the reaction MoHCp(CO)3(g) + 10/3 O3(g) → Mo(s) + 5 CO2(g) + 3 CO(g) + 3 H2(g) / RPBE//rev-vdW-DF2 (remark: this method missed its lab check, putting depositions too far uphill) / electronic reaction energy ΔEr -22.48 eV / Gibbs free energy of reaction at 200 °C and 1 bar partial pressure of each gas -27.10 eV / Gibbs free energy of reaction at 300 °C and 1 bar partial pressure of each gas -27.98 eV / Gibbs free energy of reaction at 400 °C and 1 bar partial pressure of each gas -28.85 eV
reaction Ru(PhEt)(chd)(g) + 14 HCOOH(g) → Ru(s) + 28 CO(g) + 23 H2(g), PhEt: ethylbenzene, chd: 1,3-cyclohexadiene / optB88-vdW//rev-vdW-DF2 (remark: this method missed its lab check, putting depositions too far uphill) / electronic reaction energy ΔEr 32.20 eV / Gibbs free energy of reaction at 200 °C and 1 bar partial pressure of each gas 2.19 eV / Gibbs free energy of reaction at 300 °C and 1 bar partial pressure of each gas -2.81 eV / Gibbs free energy of reaction at 400 °C and 1 bar partial pressure of each gas -7.84 eV
reaction Rh(cod)Cp(g) + 1/2 CH3CH(CH3)OH(g) → Rh(s) + cod(g) + CpH(g) + 1/2 CH3C(CH3)O(g), cod: 1,5-cyclooctadiene / rev-vdW-DF2 (remark: this method missed its lab check, putting depositions too far uphill) / electronic reaction energy ΔEr 0.62 eV / Gibbs free energy of reaction at 200 °C and 1 bar partial pressure of each gas -0.40 eV / Gibbs free energy of reaction at 300 °C and 1 bar partial pressure of each gas -0.60 eV / Gibbs free energy of reaction at 400 °C and 1 bar partial pressure of each gas -0.80 eV
reaction Ir(C2H4)2Cp(g) + 5/2 HCHO(g) → Ir(s) + 9/2 C2H4(g) + 5/2 CO(g) / RPBE//rev-vdW-DF2 (remark: this method missed its lab check, putting depositions too far uphill) / electronic reaction energy ΔEr 0.10 eV / Gibbs free energy of reaction at 200 °C and 1 bar partial pressure of each gas -2.78 eV / Gibbs free energy of reaction at 300 °C and 1 bar partial pressure of each gas -3.34 eV / Gibbs free energy of reaction at 400 °C and 1 bar partial pressure of each gas -3.89 eV